Calculated properties

solid Pb2(hmds)2(OiPr)2, molecular crystal, space group P-1, 1 formula unit per primitive cell / rev-vdW-DF2 / ⟨Pb–N⟩: 2.266 Å / ⟨Pb–O⟩: 2.327 Å / minimum intermolecular C–H distance: 2.83 Å / shortest intermolecular hydrogen–hydrogen contact distance: 2.29 Å / minimum intermolecular Si–H distance: 3.54 Å / minimum intermolecular Pb–C distance: 3.92 Å
AlN(10-10) with one NH2 on each surface Al atom and one H on each surface N atom, Si atom (bonded to 4 Cl, and to 2 N of the surface) of intact adsorbed SiCl4, coverage 1.08 per nm² / r2SCAN ΔSCF on r2SCAN+rVV10 geometries (remark: its lab check passed, but had no case like this) / Si 2p3/2 core ionization energy (relative to the vacuum level of the surface with no adsorbate, calibrated using one experimental peak): 106.70 eV
amorphous HfO2 and amorphous SiO2 between TiN(001) electrodes with 1.7 more O per nm², Ti atom (bonded to 5 N at 1.99 to 2.17 Å and 1 Cl at 2.69 Å; bonded to the added Cl; in the electrode's outer plane against the amorphous HfO2) at Cl on O's site (2.4 Å into the amorphous HfO2 from the electrode's outer plane) in a stack / LAK ΔSCF on r2SCAN geometries (remark: atoms' shifts narrowly missed their lab check; one small model of the interface; the stack has a lower, rebuilt form; includes a wider rearrangement of the stack) / Ti 2p3/2 BE (vs. E_F, calibrated to one measured line): 455.02 eV / Ti 2p binding energy shift with respect to the average peak position within the electrode without the defect: 0.02 eV
Si2H6 on Mo(321) with 5.4 preadsorbed I atoms per nm², 1.11 nm² cell / rev-vdW-DF2 (remark: this method missed its lab check on clean surfaces; the layer rearranges into a higher form than its reference, and a lower one may exist; an adsorbed state may be short-lived; it may split as it lands) / adsorption energy, with more negative values meaning stronger binding: -1.08 eV / weakening of adsorption relative to the clean surface (positive if weaker): 1.68 eV